Calculated properties

Crystal & Space group & Method & Volume [Å³/atom] \\
\hline
Co$_{2}$MoW$_{3}$ & Fmm2, #42 & DFT-PBEsol & 13.8 \\